formula & symmetry & case & functional & result \\
\hline
trigonal GaAl$_3$N$_2$P$_2$ & P3m1, No. 156 & +1.5% biaxial strain in the (11-20) plane, other dimensions held & DFT-HSE06 & calculated bandgap 0.00 eV \\
orthorhombic Cd$_4$AsSe$_2$I & Ama2, No. 40 & - & MACE-MPA-0+D3(BJ) (machine-learned potential) & polycrystalline transverse sound velocity 1.244 km/s; elastic Debye temperature θ$_D$ 133.4 K \\
tetragonal bismuth ferrite & - & +3% uniaxial strain along [100] & SCAN & calculated bandgap 1.41 eV \\
monoclinic Ag$_2$CdGeTe$_3$Se & Cm, No. 8 & - & MACE-MPA-0 (machine-learned potential) & modulus of rigidity (Hill average) 10.99 GPa; Young's modulus (Voigt–Reuss–Hill average) 29.89 GPa; Hill-averaged Poisson ratio 0.359; speed of sound (longitudinal, polycrystalline) 2.986 km/s; polycrystalline transverse sound velocity 1.399 km/s; elastic Debye temperature θ$_D$ 147.9 K \\